Calculated properties

At the r²SCAN + T-matrix and Boltzmann transport level, Co on Si's site in 4H-SiC (P63mc) (4H polytype, hexagonal (h) Si site, charge -2, 3 unpaired electrons, no free-carrier scattering, 1e20 defects/cm³, averaged over directions) (remark: this method missed its lab check on dopants that give free carriers; leaves out scattering by the defect's spin or reorientation) shows a lattice thermal conductivity at room temperature with defect scattering from the mass difference only of 270 W m⁻¹ K⁻¹.